PET-MAD-S 1.6 (machine-learned potential) predicts that Al1 Bi3 Cd3 Ga2 Te3 (Cm) (Cm atomic arrangement with 56% mixed pairs) has an energy relative to the Cm order with 67% unlike pairs of -0.257 meV/atom.